bare 4H-SiC (11-20) slab, etch step SF6(g) → 4 F (each on 1 Si) + SF2 (on 1 C) (SF6 breaking its S-F bond), 1.07 nm² cell / r²SCAN+rVV10 (remark: not checked against measurements) / binding energy of the reactant on the surface before reaction (negative if bound) -0.30 eV
hydroxylated monoclinic ZrO2(-111) surface (4.5 bridging OH/nm²), C atom (bonded to 3 H and C; one of 4 alike) of intact adsorbed Zr(NEtMe)4, coverage 0.75 per nm² / r²SCAN ΔSCF on r²SCAN+rVV10 geometries (remark: not checked against measurements; a bond of the surface opens) / C 1s core-level shift (CLS) relative to C bonded to 3 H and C in gas-phase Zr(NEtMe)4 -0.72 eV / initial-state part of the C 1s shift (relative to C bonded to 3 H and C in gaseous Zr(NEtMe)4) 0.31 eV / final-state (screening) part of the C 1s shift (relative to C bonded to 3 H and C in gaseous Zr(NEtMe)4) -1.03 eV
transition state for the insertion reaction MoO2Br2 + SiHCl → MoO2(SiHBrCl)Br in the gas phase, singlet path, step 2 of 2 / ωB97X-D3(BJ) / magnitude of the imaginary vibrational frequency 27 1/cm / Hirshfeld charge of the first reactant fragment -0.10 e
amorphous oxide of Ga and Zn in the atomic ratio 5:1, O atom (neighbours Ga at 1.81 Å (which has 4 O), Ga at 1.91 Å (3 O), Zn at 1.94 Å (4 O); 3.16 Å from the defect) at an O vacancy (charge 0; the missing O was bonded to 3 Ga; nearest metals Ga at 1.6 Å, Ga at 1.6 Å, Ga at 2.9 Å, Zn at 3.7 Å and Ga at 3.7 Å), 1 eV broadening, energy scale calibrated to ZnO's measured peak / r²SCAN with a full core hole (remark: not checked against measurements; a learned potential made the glass) / O K-edge XANES peak height (absolute cross section, peak 1 of 3) 0.96 Mb / cross section at the 2nd of 3 maxima in the O K-edge NEXAFS 1.08 Mb / O K-edge XANES peak cross-section (peak 3 of 3) 0.36 Mb